Formula; Case; Theory; Remark; Log10 of the lowest-barrier hop's rate per second (charge +1, from H on metal to a hydroxyl, at 100 °C); Log10 of the lowest-barrier hop's rate per second (charge +1, from H on metal to a hydroxyl, at 250 °C); Log10 of the lowest-barrier hop's rate per second (charge +1, from H on metal to a hydroxyl, at 400 °C)
H_O in low-density a-InGaZnO4 (4.75 g/cm³); averaged over sites; HSE06 + transition-state theory with r2SCAN prefactors; "a learned potential made the glass; not checked against measurements"; -1.9; 2.4; 4.9